First-principles data

With r2SCAN with HSE06 band edges, we obtain for a substitutional Er impurity in cubic diamond (carbon) (remark: not converged with the cell's size; the host's gap may be too narrow; this method missed its lab check; 4f levels left out) a trap level E_t − E_v (+/0) of 1.18 eV, a trap depth E_c − E_t (+/0) of 4.12 eV, a trap level E_t − E_v (0/−) of 2.48 eV and a trap depth E_c − E_t (0/−) of 2.81 eV.

Calculations on gaseous ZrCl(NMe2) (name: chloro(dimethylamido)zirconium) with binary-encounter-Bethe (BEB) theory on Hartree-Fock orbitals with an ωB97M-V threshold (remark: not checked against measurements; Hartree-Fock's electronic state may differ from DFT's; a ground state's spin is unsure) yield a total electron-impact ionization cross section at 50 eV of 15.3 Å², a total electron-impact ionization cross section at 70 eV of 15.9 Å², a total electron-impact ionization cross section at 100 eV of 15.3 Å², a total electron-impact ionization cross section at 200 eV of 11.9 Å², a total electron-impact ionization cross section at 500 eV of 6.93 Å² and a total electron-impact ionization cross section at 1000 eV of 4.18 Å².

Calculations on gaseous HfF4(NHMe2) (name: (dimethylamine)tetrafluorohafnium) with ωB97M-V//ωB97X-D3(BJ) yield an E_cation(relaxed, weakly bound fragments) − E_cation(neutral geometry) of -2.20 eV.

With PBE0-D3(BJ)//ωB97X-D3(BJ), we obtain for the vapor-phase elimination of atomic F from TiFCl to give TiCl (remark: not checked against measurements) an energy required to break the bond at T = 0 K of 6.24 eV.

Calculations on a free-standing 1.71 nm thick (0001) film of ruthenium (Ru) (P63/mmc) (8 atomic layers, with 7.9 N atoms/nm² adsorbed in an ordered layer on the top face, 300 K, current along [11-20]) with PBEsol on rescaled r2SCAN geometries (remark: not checked against measurements) yield a ballistic conductance per unit width at E − E_F = -0.2 eV of 26.2 G₀/nm, a ballistic conductance per unit width at E − E_F = -0.1 eV of 26.2 G₀/nm, a ballistic conductance per unit width at E − E_F = +0.1 eV of 27.2 G₀/nm and a ballistic conductance per unit width at E − E_F = +0.2 eV of 29.4 G₀/nm.

Calculations on Pt(MeCp)Me3 adsorbed on amorphous Al2O3 with 7.2 OH per nm² (coverage 0.90 per nm², intact) with r2SCAN+rVV10 (remark: one small patch, and a learned potential made the glass; the surface is metastable, as it has a lower form) yield a closest-contact distance between adsorbate H and surface Al atoms not bonded to each other of 2.98 Å and a largest adsorption-induced change in Pt-C bond length of -0.016 Å.

Calculations on the decomposition of surface-bound CH3C(O)O to surface-bound CH2C(O)O and hydrogen adatom on Ir(111) with harmonic transition-state theory on r2SCAN+rVV10//rev-vdW-DF2 (remark: the same calculation in rev-vdW-DF2 missed its lab check on barriers) yield a log10 of the rate constant of the forward reaction in s⁻¹ at 200 °C of 0.9, a log10 of the rate constant of the forward reaction in s⁻¹ at 300 °C of 2.9, a log10 of the rate constant of the forward reaction in s⁻¹ at 400 °C of 4.3 and a 300 °C reverse rate constant per site at unit coverages, log10(k/s⁻¹) of 5.1.

Calculations on the reaction Hf(NMe2)4 → C8H23HfN4* + H* (by C-H scission; Hf(NMe2)4 = tetrakis(dimethylamido)hafnium) at a full inhibitor layer of methanethiol (bound by MeSH → CH3S* + ½ H2; 6.1 per nm²) on bare Cu(111) slab (1.48 nm² cell, gas at 10 Pa) with transition-state theory on r2SCAN+rVV10 (remark: not checked against measurements; an unconfirmed saddle; other bonds change too; the inhibitors move aside, over an unknown barrier; with estimated vibrations) yield a common logarithm of the rate coefficient for the reverse process (per second) at 250 °C of 3.3.

Calculations on an O atom (neighbours Ga at 1.86 Å (which has 4 O), In at 2.12 Å (5 O), In at 2.37 Å (6 O); 2.2 Å from the defect) at an O vacancy (charge +2; the missing O was bonded to 2 In and 1 Ga; nearest metals Ga at 1.9 Å, In at 2.2 Å, In at 2.2 Å, In at 3.4 Å and In at 3.8 Å) in amorphous In-Ga-Zn oxide (In:Ga:Zn = 3:1:1) with LAK with a full core hole on r2SCAN geometries (remark: such values missed their lab check; a learned potential made the glass; includes a lasting rearrangement of the glass) yield a shift in the O K-edge absorption threshold with respect to the same atom without the defect of 0.34 eV and a ΔE_centroid (O K-edge XAS, relative to the same atom without the defect) of 0.22 eV.

Calculations on a slab model of the tetragonal HfO2 (001) surface (P42/nmc, free-standing, 6 cation layers) (indexed on a 3.6 × 3.6 × 5.2 Å cell, with 1 × (3 O replaced by 2 N) on each face per 25 Å² cell) with r2SCAN+rVV10 (remark: not checked against measurements; the film left that phase as it relaxed, and what it became depends on the search) yield a cation layer 1–2 spacing change vs. bulk (layer 1 at surface, avg. of both sides) of -4.9 %, a cation layer 2–3 spacing change vs. bulk (layer 1 at surface, avg. of both sides) of 0.2 % and a cation layer 3–4 spacing change vs. bulk (layer 1 at surface, avg. of both sides) of 1.4 %.

With r2SCAN+rVV10, we obtain for the reaction Si-H + H2O → Si-OH + H2 of one molecule with one Si-H bond in hydrogenated amorphous silicon carbonitride (SiCN:H) with 21% H (modelled as Si46N32C26H28) (at one 1.49 Å bond picked for a low transition state and for a low product, with the attacked Si bonded to 1 H and 3 N, and the leaving H to 1 Si, before the molecule comes) (remark: the glass is a bond-switching model) a Bader charge on the attacked Si atom of 2.97 e and an atoms-in-molecules (AIM) net charge of the leaving hydrogen of -0.67 e.

With r2SCAN on HSE06 geometries, we obtain for a N–H defect pair (N_{i}–H_{i}) in aluminum nitride (AlN) (charge -1, spin 1/2, about Cs symmetry, nucleus: N with 4 Al at 1.82 to 2.00 Å, 2.34 Å from the atom with the most spin) (remark: this charge is never the stable one) a ¹⁴N NQCC of 0.62 MHz and a local spin population from Voronoi analysis of 0.120 electrons.